Calculations on Sb₃GaSe₂S₂Te₂ (Cm) with r2SCAN+D3(BJ) (remark: doubtful: the cell and its end members may not have kept one structure) yield an excess enthalpy over a mechanical mixture of Cm Sb₃GaSe₄Te₂ and Cm Sb₃GaS₄Te₂ of 14.66 meV atom⁻¹.